First-principles data

r2SCAN meta-GGA predicts that the Sr3BO3P(11-24) surface (space group P63/mmc) has an E_surf of 0.90 J/m^2. r2SCAN meta-GGA predicts that the Fe11MoY(001) surface (space group Imm2) has an E_surf of 2.23 J/m^2. r2SCAN meta-GGA predicts that the (10-10) surface of SrCaP2 (space group P-62m) has an E_surf of 1.01 J/m^2. In the lab, NH6PO4 (I-42d) shows a density of 1.803 g/cm³ (298 K). r2SCAN meta-GGA predicts that tetragonal ADP has a crystal density of 1.84 g/cm³, a formation energy ΔEcp relative to the most competing phases of 6 meV atom⁻¹ and a cohesive energy per atom of 4.06 eV per atom. derived from the RPA on the volume (on r²SCAN's orbitals) gives Th3PS2 (space group Immm) a RPA partial density of Th of 8.19 g/cm³. r2SCAN meta-GGA gives the zinc gallium oxide spinel(310) surface (remark: may be polar) an E_surf of 1.60 J/m^2. r2SCAN meta-GGA predicts that infinite-layer FeSrO2 (space group P4/mmm) has a ΔEf of -2.25 eV per atom. r2SCAN meta-GGA gives potassium tetrafluoroargentate(II) (K2AgF4) (space group P21/c) a ΔEf of -2.32 eV per atom. r2SCAN meta-GGA gives AuTh3C (space group Cmcm) a net magnetic moment μ of 0.00 Bohr magnetons per atom. the RPA on the spins' coupling (on r²SCAN+U's orbitals) predicts that Fe2LiKSi4O12 (space group C2) has an E_AFM − EFM (RPA) of -7 meV per magnetic atom. r2SCAN meta-GGA gives AlZnSc (space group Immm) a mean atomic volume of 17.7 A^3/atom. r²SCAN+DMFT at 600 K with a fixed double counting, paramagnetic gives Fe6Dy3Ge5 (space group Immm) (remark: 4f levels left out; 4f moments left out) a charge gap of the paramagnetic DMFT solution of 0.0 eV and an instantaneous local moment (DFT+DMFT) of 2.335 Bohr magnetons. r2SCAN meta-GGA predicts that K2LiVO4 (space group C2/m) has a shear modulus G of 15 GPa and a Young's modulus E of 40 GPa. PBEsol+DMFT at 600 K with a fixed double counting, paramagnetic gives AlFe8Ta2Ti (space group P3m1) a charge gap of the paramagnetic DMFT solution of 0.0 eV, a DMFT mass enhancement of 1.94, a γ_DMFT per f.u. of 101.1 mJ/(mol K²), a largest DMFT instantaneous on-site magnetic moment (z component) of 1.97 Bohr magnetons and a maximum single-axis long-lived local moment of the paramagnetic phase from DMFT of 0.81 Bohr magnetons. derived from the RPA on the volume (on r²SCAN's orbitals) predicts that BaAuO2 (space group C2/m) has a density (RPA) of 8.48 g/cm³. r²SCAN+rVV10 predicts that CsS4 (space group Pbcm) has a ΔEf of -0.54 eV per atom.